First-principles data

r²SCAN run on W6MoN7 (space group P-6m2) finished: volume = 10.2 Å³ per atom